Calculated properties

Formula; Symmetry; Functional; Remark; Incompressibility [GPa]
Ti3RuRh2; P4/mmm; PBEsol; -; 217
Sr2PtCu3; R-3m; HSE06; -; 63
NbW3Si8; Pmmm; HSE06; -; 227
Mg2TaN3; C2/m; PET-MAD-S 1.6+D3(BJ) (machine-learned potential); -; 193
TiVGe; P4/nmm; HSE06; -; 170
Rh2Cu3; R-3m; PBEsol; -; 210
NbZr2TiN4; Pmm2; PBEsol; -; 286
Li2Ga2S3Se; C2; PBEsol; -; 45
TaMoCN; P-3m1; PBEsol; -; 343
Sc4Y3N7; R3m; PET-OMat-S (machine-learned potential); -; 173
Ta2InAl; I-4m2; PBEsol; -; 158
BaZn2GeAl; I4mm; SevenNet-0 (machine-learned potential); doubtful: it relaxed to a cell whose proportions differ from the given one's by over 8%; 43